Computed values

| Compound | Symmetry | Case | measured | Functional | n_BSE(589 nm) |
|---|---|---|---|---|---|
| Al2O3 | P63/mmc | - | Al2O3 (sapphire, R-3c): refractive index = 1.7 (infrared window) | HSE06+BSE | 1.850 |
| YHBrI | P63mc, no. 186 | ε_[0001] = +1%, uniaxial | - | HSE06+BSE | 2.448 |
| MgCd2BeS4 | Pm, no. 6 | - | - | HSE06+BSE | 2.542 |
| MgZn3Se4 | P-4m2, no. 115 | - | - | G0W0+BSE | 2.590 |
| Cs3RbBr4 | Cmmm, no. 65 | - | - | HSE06+BSE | 1.780 |
| Mg2Ga2S3Te2 | P-3m1, no. 164 | at the lattice parameters of Mg2Al2S3Te2 | - | HSE06+BSE | 2.995 |
| FrBaF3 | Pm-3m, no. 221 | - | - | HSE06+BSE | 1.562 |
| MgCdZn2S4 | Amm2 | - | - | HSE06+BSE | 2.550 |